DFT results

[DFT-PBEsol] Cl occupying Si sites at the (131) twin plane in C54 TiSi2, 1.37 solute atoms per nm², with a the shortest axis and c the longest (remark: not checked against measurements): minimum E_seg with respect to an equivalent bulk TiSi2 site (negative if bound) = -0.28 eV